Computed values

We ran r²SCAN+rVV10 on KNb₃Cl₈ (space group #156) and found that its heat of formation is -1.66 eV atom⁻¹.